compound	system	method	remark	result
bare GaAs(110)	reaction SiMe3(NMe2) → SiMe3* + NMe2* (dissociative adsorption), 1.35 nm² cell	RPBE//r²SCAN+rVV10	not checked against measurements	adsorption energy of the reactant before it reacts (negative values mean binding) 0.48 eV; ΔE<sub>rxn</sub> from the separated reactants to the product 0.89 eV
amorphous In-Ga-Zn oxide (In:Ga:Zn = 4:2:3)	O atom (bonded to 4 In; 2.46 Å from the defect) at an O vacancy holding two H (charge 0; as two H on metals; the missing O was bonded to 3 In; nearest metals In at 1.9 Å, In at 2.2 Å, In at 2.3 Å, Zn at 2.9 Å and Zn at 3.2 Å)	r2SCAN	such values missed their lab check; a learned potential made the glass	¹⁷O C_Q 3.25 MHz; EFG asymmetry parameter η 0.62